First-principles data

Compound  Symmetry  System  Theory  Remark  Result
Sn2Be2As3P  C2, #5  point defect Sn_Be, at the defect's most favorable μ limit  r2SCAN with HSE06 band edges  further charges may be stable  formation energy (E_F = E_g/2) 1.28 eV
β-YF3  -  point defect Li_i  r2SCAN with HSE06 band edges  further charges may be stable  E(+/0) - E_VBM 9.05 eV; E_CBM - E(+/0) 1.20 eV